First-principles data

Calculations on ordered Sc<sub>0.5</sub>In<sub>0.5</sub>N (space group R-3m) (+1% (10-10) biaxial strain) with PET-OMAD-S+D3(BJ) (machine-learned potential) yield a frequency of the lowest Γ-point optical mode (negative values denote imaginary frequencies) of 144.4 1/cm. Calculations on a sheet of NbSSe (-1% biaxial strain in its plane) with GGA-PBE (remark: doubtful) yield a work function Φ of 5.59 eV. With CHGNet 0.3.0 (machine-learned potential), we obtain for carrollite (copper cobalt sulfide) a frequency of the lowest Γ-point optical mode (negative values denote imaginary frequencies) of 93.50 1/cm. Calculations on S1 Se1 V1 (space group P-6m2) (lattice fixed to that of NbSSe) with GGA-PBE yield a DOS within ~0.2 eV of E<sub>F</sub> of 0.444 states/eV per atom, a spin polarization near the Fermi level of -57.00 % and a largest on-site spin moment of 1.218 μ_B.